Within r2SCAN+rVV10, Sr3ZnBi in C2/m is found to have an E_form of -0.56 eV per atom.
Within r2SCAN + SOC, 2H-TaLiS2 in P6_3/mmc, no. 194 is found to have a spin splitting ΔE_VB of 0.00 meV, a spin-splitting parameter α of the valence band of 0.00 eV Å, a spin splitting Δ_CB of 0.00 meV and a k-linear conduction-band spin-splitting coefficient of 0.00 eV Å.
trigonal Nb3SIBr6 in P3m1, no. 156 was studied in r2SCAN+rVV10, where its E_form equals -1.13 eV per atom.
Within r2SCAN, Gd3FeAlS7 in P63 is found to have an effective density of states in the valence band at 300 K of 1.7e+20 cm^-3, an energy separation to the next valence band of the same spin of 0.80 eV and an energy distance to the opposite-spin VBM of 0.01 eV.
Sc4MnRu3 in I4/mmm was studied in r2SCAN, where its closest Sc–Ru contact distance equals 2.73 Å and its closest Sc–Mn contact distance equals 2.84 Å.
Within r2SCAN, cubic ZnNi4U in F-43m, no. 216 is found to have an average volume per atom of 13.3 Å^3/atom.
Within r2SCAN, tetragonal AlGa5Y in P4/mmm, no. 123 is found to have an E_form of -0.22 eV per atom.
tetragonal AuPt2Zr in I-4m2, no. 119 was studied in r2SCAN, where its energy width ΔE of the hyperbolic window equals 0.00 eV and its average interband ε₂ between 800 and 2500 nm equals 6.5.